First-principles data

PdPt₂ in P3̄m1, trigonal was studied in EAM (force field), where its volume equals 15 Å³ per atom.